Simulation summary

- radium sulfide [Fm-3m, no. 225]: time-dependent r2SCAN energy of the dominant peak in the electron energy-loss spectrum from time-dependent DFT 23.2 eV
- SrSn(AsO4)2 [C2/m, no. 12]: hybrid DFT (HSE06) formation energy per atom -1.78 eV/atom
- lanthanum silver tin sulfide (La3AgSnS7) [P6_3, no. 173]: strained cells' levels (r2SCAN, without spin-orbit coupling) electron deformation potential 1.8 eV
- Ca11Fe2N10 [Cm]: HSE06, on the structure from r2SCAN, of the electrons alone, at long wavelengths birefringence δ 0.176, refractive index 2.235
- hafnium zirconium nitride (Hf2Zr2N3) [C2/m, no. 12], (101) surface: DFT (r2SCAN) surface energy 1.74 J/m2
- full-Heusler Co2MnGe: Meep, on r2SCAN image contrast of the mask's dense lines 97.2 %, mask-induced best-focus difference between two pitches 5.8 nm
- hafnium vanadium boride (HfVB4) [P6/mmm, no. 191]: DFT (r2SCAN) theoretical density 8.55 g/cm3, formation energy ΔE_cp relative to the most competing phases 41 meV atom⁻¹, E_coh per atom 6.85 eV/atom, total DOS at the Fermi energy 0.30 per eV per atom
- spinel Y2CdS4: hybrid DFT (HSE06) net magnetization 0.00 μB/atom
- Li2HfWO6 [R3]: DFT (r2SCAN) net magnetization 0.00 μB/atom
- intermetallic BaAg3Cd2(20-21) [P6/mmm, no. 191]: DFT (r2SCAN) work function 3.17 eV
- 1T-hafnium diselenide [P-3m1, no. 164]: optB86b-vdW formation energy per atom -1.34 eV/atom
- Heusler Pd2MnAl [Fm-3m, no. 225]: DFT (r2SCAN) bulk modulus 155 GPa